## W (space group Im3̄m), step edge parallel to [01̄1] (vicinal tilt toward (100)) between (211) terraces, not reconstructed, height of one monolayer
r2SCAN+rVV10 on rescaled PBEsol geometries results
remark: this method missed its lab check; not converged with the slab's thickness or the k-mesh; run without spin, though a magnetic state lies lower; depends on the convention for the terraces' area, here their perpendicular projection
step energy per unit length normalized to that of the step along [1̄11]: 2.12